Calculated properties

When PtAu (space group P4/mmm) is calculated with revPBE, the electronic DOS in a window of about ±0.2 eV centered on the Fermi energy is 0.825 states/eV per atom and the mean Fermi velocity ⟨vF⟩ is 4.759 10⁵ m/s.
When an isolated sheet of VTaAs2Br2 (ε_biax = +1% in plane) is calculated with GGA-PBEsol, the electronic DOS in a window of about ±0.2 eV centered on the Fermi energy is 0.696 states/eV per atom, the near-EF spin polarization is -36.03 %, the largest on-site spin moment is 0.723 μ_B, the E(ε) − E(0) is 1.880 meV per atom and the mean in-plane 2D stress (positive = tensile) is 0.982 N/m.
When VSTe (space group P-3m1) is calculated with GGA-PBE, the electronic DOS in a window of about ±0.2 eV centered on the Fermi energy is 0.617 states/eV per atom, the near-EF spin polarization is -15.17 % and the largest on-site spin moment is 0.486 μ_B.
We ran revPBE on La2Ag4MgCd (space group P4/mmm) and found that its electronic DOS in a window of about ±0.2 eV centered on the Fermi energy is 0.949 states/eV per atom.
When Fe2CuPt3Ni2 (space group Pmmm) is calculated with GGA-PBE (remark: not the ground state), the electronic DOS in a window of about ±0.2 eV centered on the Fermi energy is 0.846 states/eV per atom, the near-EF spin polarization is -54.91 % and the largest on-site spin moment is 3.077 μ_B.
We ran GGA-PBE on Zr3Nb3Ga2 (space group Pmm2) and found that its electronic DOS in a window of about ±0.2 eV centered on the Fermi energy is 1.245 states/eV per atom.
When Mo2CoNi (space group Pmmm) is calculated with LDA, the electronic DOS in a window of about ±0.2 eV centered on the Fermi energy is 0.760 states/eV per atom.
We ran rev-vdW-DF2 on InFeNP (space group Pmm2) and found that its electronic DOS in a window of about ±0.2 eV centered on the Fermi energy is 0.489 states/eV per atom.
We ran GGA-PBE on Pd2Zn3 (space group P4/mmm) and found that its electronic DOS in a window of about ±0.2 eV centered on the Fermi energy is 0.233 states/eV per atom.
When Al3Ag (space group Pm-3m) is calculated with GGA-PBEsol, the electronic DOS in a window of about ±0.2 eV centered on the Fermi energy is 0.344 states/eV per atom, the mean Fermi velocity ⟨vF⟩ is 12.89 10⁵ m/s, the Voigt–Reuss–Hill shear modulus is 23.34 GPa, the modulus of elasticity (Hill average) is 64.53 GPa, the elastic stiffness coefficient c11 is 152.3 GPa and the elastic stiffness coefficient c12 is 61.03 GPa.
We ran GGA-PBEsol on FeB-type YPt (space group Pnma) (-2.4% uniaxial strain along [001]) and found that its electronic DOS in a window of about ±0.2 eV centered on the Fermi energy is 0.554 states/eV per atom, its E(ε) − E(0) is 4.266 meV per atom and its uniaxial stress (tension positive) is -2.517 GPa.
When Ta2NbVC3 (space group R3m) (at a pressure of 15 GPa) is calculated with GGA-PBE, the electronic DOS in a window of about ±0.2 eV centered on the Fermi energy is 0.418 states/eV per atom.
When SmS (space group Fm-3m) (under uniaxial strain of +1% in the [110] direction) is calculated with GGA-PBEsol, the electronic DOS in a window of about ±0.2 eV centered on the Fermi energy is 4.028 states/eV per atom, the mean Fermi velocity ⟨vF⟩ is 0.522 10⁵ m/s, the near-EF spin polarization is 95.71 %, the largest on-site spin moment is 5.468 μ_B, the E(ε) − E(0) is 0.602 meV per atom and the uniaxial stress (tension positive) is 0.914 GPa.
We ran GGA-PBEsol on LaNiSi (space group I4_1md) (-3% equibiaxial strain in (001), other strain components zero) and found that its electronic DOS in a window of about ±0.2 eV centered on the Fermi energy is 0.714 states/eV per atom.
We ran vdW-DF-C09 on InAs (space group P4/mmm) (remark: doubtful) and found that its electronic DOS in a window of about ±0.2 eV centered on the Fermi energy is 0.446 states/eV per atom and its mean Fermi velocity ⟨vF⟩ is 11.88 10⁵ m/s.
We ran LDA on a sheet of HfTe2 (on the lattice of VTe2) (remark: doubtful) and found that its electronic DOS in a window of about ±0.2 eV centered on the Fermi energy is 0.603 states/eV per atom.
When ThSbS (space group P4/nmm) is calculated with r2SCAN+SOC (remark: doubtful), the electronic DOS in a window of about ±0.2 eV centered on the Fermi energy is 0.399 states/eV per atom.
We ran LDA on NbSSe (space group P-6m2) and found that its electronic DOS in a window of about ±0.2 eV centered on the Fermi energy is 0.903 states/eV per atom.
When ReMoS2Te2 (space group P3m1) ((0001) plane strained biaxially by -0.8%) is calculated with GGA-PBEsol, the electronic DOS in a window of about ±0.2 eV centered on the Fermi energy is 0.412 states/eV per atom.
When Zr4CN3 (space group Pm-3m) (-3% biaxial strain in the (001) plane) is calculated with GGA-PBEsol, the electronic DOS in a window of about ±0.2 eV centered on the Fermi energy is 0.274 states/eV per atom and the average in-plane stress (tensile positive) is -23.04 GPa.
We ran r²SCAN on Ta3Nb3C2N (space group P3) and found that its electronic DOS in a window of about ±0.2 eV centered on the Fermi energy is 0.315 states/eV per atom.
When ReB2-type RuB2 (space group P6_3/mmc) is calculated with r²SCAN, the electronic DOS in a window of about ±0.2 eV centered on the Fermi energy is 0.317 states/eV per atom and the melting point is 1840 K. When RuB2 (Pmmn) is measured, the melting point is 1600 °C (incongruent (peritectic)).
We ran GGA-PBEsol on Fe5Co2PtNi2 (space group P4/mmm) (at a pressure of 6 GPa) and found that its electronic DOS in a window of about ±0.2 eV centered on the Fermi energy is 1.119 states/eV per atom, its near-EF spin polarization is -72.22 % and its largest on-site spin moment is 2.881 μ_B.
We ran r²SCAN on B2 NiTi (space group Pm-3m) and found that its electronic DOS in a window of about ±0.2 eV centered on the Fermi energy is 1.272 states/eV per atom and its mean Fermi velocity ⟨vF⟩ is 3.567 10⁵ m/s.